{"formula": "AlAs (aluminum arsenide)", "case": "point defect Ba_Al", "xc": "DD-RSH-CAM", "remark": "this method missed its lab check on levels", "emission FWHM at 300 K for hole capture in charge state -1 [eV]": 0.29}